Computed values

Q: What does GGA-PBEsol give for elemental lead (Im-3m, #229) (remark: doubtful: the cell is unstable against strain in DFT)?
A: The elastic constant C11 is 30.88 GPa, the elastic constant C12 is 54.00 GPa and the elastic constant C44 is 20.64 GPa.

Task: estimate the PET-OMat-S (machine-learned potential) result for MnRhNiSi (F-43m).
Answer: elastic constant C11 147.1 GPa, elastic constant C12 212.1 GPa and elastic constant C44 65.85 GPa

Q: What does GGA-PBEsol give for cubic hafnium(IV) oxide (remark: doubtful: two programs disagree under PBEsol)?
A: The elastic constant C11 is 595.8 GPa.

Task: estimate the MACE-MPA-0 (machine-learned potential) result for MgNi2O4 (Fd-3m).
Answer: elastic constant C11 151.0 GPa, elastic constant C12 162.7 GPa and elastic constant C44 89.19 GPa

Task: estimate the PET-OMat-S (machine-learned potential) result for Cd (Fm-3m).
Answer: elastic constant C11 57.88 GPa, elastic constant C12 29.34 GPa and elastic constant C44 -3.50 GPa

Q: What does GGA-PBE give for disodium disilicate (P4/mmm, #123) (remark: doubtful: the cell is unstable against strain in DFT)?
A: The elastic constant C11 is 197.7 GPa, the elastic constant C12 is 333.7 GPa, the elastic constant C13 is 39.82 GPa, the elastic constant C33 is 173.5 GPa and the elastic constant C44 is 54.23 GPa.

Q: What does MACE-MPA-0 (machine-learned potential) give for As<sub>3</sub>CaLa<sub>3</sub>S (P-6m2, #187) (remark: doubtful: the cell is unstable against strain in DFT)?
A: The elastic constant C11 is 61.60 GPa, the elastic constant C12 is 80.19 GPa, the elastic constant C13 is 20.06 GPa, the elastic constant C33 is 108.4 GPa and the elastic constant C44 is 16.86 GPa.

Q: What does MACE-MPA-0 (machine-learned potential) give for LiBiO3 (R-3)?
A: The elastic constant C11 is 149.5 GPa, the elastic constant C12 is 69.42 GPa, the elastic constant C13 is 13.40 GPa, the elastic constant C33 is 71.81 GPa and the elastic constant C44 is 0.65 GPa.